With B3LYP-D4/C-PCM with 12 explicit outer waters, we obtain for the aqueous [Mn(H$_{3}$SiO$_{4}$)(H$_{2}$O)$_{5}$]²⁺ ion (octahedral, quintet, ligand bound by 1 O, protonated at O ×3; ligand, in any protonation state: silicate) an avg. d(Mn–O_ligand) of 1.815 Å, a d$_{avg}$(Mn–OH₂) of 2.091 Å, a no. of H-bonds donated to outer H₂O of 10 and a number of solute–outer water hydrogen bonds with the solute as acceptor of 2. With B3LYP-D4/C-PCM with 12 explicit outer waters, we obtain for [Mn(H$_{3}$SiO$_{4}$)$_{2}$(H$_{2}$O)$_{4}$](aq) (octahedral, sextet, ligand bound by 2 O, protonated at O ×6; ligand, in any protonation state: silicate) an avg. d(Mn–O_ligand) of 2.094 Å, a d$_{avg}$(Mn–OH₂) of 2.315 Å, a no. of H-bonds donated to outer H₂O of 11 and a number of solute–outer water hydrogen bonds with the solute as acceptor of 7.